Benchmark for K2Ni(CN)4 (P21/c)

Density. Calculations give 1.87 g/cm³ with r²SCAN and 1.87 g/cm³ with r²SCANh. In the lab it is 1.875 g/cm³.